Simulation summary

When SrHfGe2O6 [F-43m] is calculated with hybrid DFT (HSE06) (remark: doubtful), the electron band mass is 0.38 m₀.

We ran rVV10 on C6H18B3Cl6N3Ge3 [R3c] and found that its lowest zone-center optical phonon frequency (negative if imaginary) is 34.29 1/cm.

We ran WC on scheelite-type CaMoO4 [I41/a] (+2.25% shear strain between [110] and [001]) and found that its electron band mass is 2.80 m₀.

We ran DFT (LDA) on C3H9IGe [P21/m] (using the C3H9ISn cell parameters) and found that its calculated bandgap is 3.85 eV.

We ran TASK on Pb3SnSe3Te [Amm2] (remark: doubtful) and found that its directional harmonic mean hole mass ⟨1/mh*⟩⁻¹ is 0.102 m₀.

We ran DFT-PBEsol on CuFeS2 [I-4] (under uniaxial strain of +4.5% in the [001] direction, other dimensions fixed) and found that its mean nearest-neighbor separation is 2.241 Å, its shortest S–neighbor distance in the first coordination shell is 2.225 Å and its maximum first-shell bond length around sulfur is 2.288 Å.

When SmFe2C2 [I4/mmm] ((100) biaxial strain, ε = +3%) is calculated with DFT-PBEsol, the c-axis lattice parameter is 10.17 Å, the ρ is 7.886 g cm⁻³, the mean nearest-neighbor separation is 2.103 Å, the shortest Fe–neighbor distance in the first coordination shell is 1.884 Å, the maximum first-shell bond length around iron is 1.935 Å and the ε⊥ (normal to the (100) plane) is -1.487 %.

We ran SevenNet-l3i5 (machine-learned potential) on Au6Mn5 [Immm] (under 4 GPa) (remark: doubtful: it relaxed to a cell whose proportions differ from the given one's by over 8%) and found that its V/N is 17.1 Å³/atom.

When ScNbCoZn [P4mm] is calculated with MACE-MPA-0 (machine-learned potential) (remark: without LO-TO splitting), the maximum zone-center phonon frequency (no LO-TO splitting) is 184 1/cm.

We ran hybrid DFT (HSE06) on Nb15Co [Cmmm] (+1.6% [010] uniaxial strain) and found that its N(E) within ~0.4 eV of EF is 0.954 states/eV per atom.

When Y3TaSe7 [Cmcm] is calculated with MACE-MPA-0 (machine-learned potential), the G_VRH is 13.68 GPa, the E_Hill is 37.76 GPa, the Poisson's ratio (Voigt–Reuss–Hill average) is 0.380, the aggregate compressional wave velocity VP is 3.514 km/s, the polycrystalline transverse sound velocity is 1.547 km/s and the Debye temperature from elastic wave velocities is 174.6 K.

We ran DFT-PBEsol on NpP [Fm-3m] and found that its bulk modulus B0 is 102 GPa.

When Nb6AlIn [Pm-3] is calculated with PET-MAD-S 1.6 (machine-learned potential), the V/N is 18.2 Å³/atom.

We ran MACE-MPA-0 (machine-learned potential) on SrRh2Se6 [P-31m] and found that its C44 is 17.56 GPa, its Poisson's ratio (Voigt–Reuss–Hill average) is 0.356, its aggregate compressional wave velocity VP is 3.686 km/s, its polycrystalline transverse sound velocity is 1.742 km/s and its Debye temperature from elastic wave velocities is 201.9 K.

We ran rVV10 on Mo4S7Te [P3m1] and found that its V/N is 19.4 Å³/atom.

When Pt8SeS7 [P1] (-0.8% [010] uniaxial strain) is calculated with GFN1-xTB (tight binding), the V/N is 18.0 Å³/atom.